First-principles data

monoclinic Cu2AgAu2Al2 in C2/m | r2SCAN meta-GGA | E_f -0.20 eV per atom